First-principles data

According to DFT (PBE), tetragonal ordered Zn0.5Cd0.5Te (space group P-4m2, #115) has a largest normal-mode wavenumber at the simulation cell's Brillouin-zone center of 163.3 cm⁻¹ and a ΔH_mix relative to CdTe (F-43m) and ZnTe (F-43m) of 10.69 meV/atom.